Cd2HgSSe2 [P3m1], (11-20) surface, 8.5 Å film by r²SCAN+SOC (remark: doubtful: it includes the strain energy of another functional's geometry) => E_surf 0.31 J/m²
InFrO2 [I-42d, no. 122], (110) face, film thickness 11.2 Å by HSE06 hybrid DFT => E_surf 0.67 J/m²
Nb4N5 [I4/m, no. 87], (100) face, film thickness 3.4 Å by HISS+SOC (remark: doubtful: it includes the strain energy of another functional's geometry) => E_surf 1.95 J/m²
AlGa5P4As2 [Cm, no. 8], (010) face, film thickness 11.7 Å by r²SCAN+D3(BJ)-ATM (remark: doubtful: it includes the strain energy of another functional's geometry) => E_surf 0.91 J/m²
RhCa2F8 [C2/m, no. 12], (001) face, film thickness 8.5 Å by r2SCAN meta-GGA => E_surf 0.52 J/m²
AlZn2SrSi [I4mm, no. 107], (100) face, film thickness 6.4 Å by DFT-LDA (remark: doubtful: it includes the strain energy of another functional's geometry) => E_surf 1.30 J/m²
Ni2CoMo [I4/mmm, no. 139], (100) face, film thickness 5.2 Å by r2SCAN meta-GGA (remark: doubtful: the cells may be in different spin or electronic states, so their differences needn't come from the stated change) => E_surf 2.62 J/m²
SnPdRh2 [I4/mmm, no. 139], (100) face, film thickness 8.1 Å by r2SCAN meta-GGA => E_surf 1.67 J/m²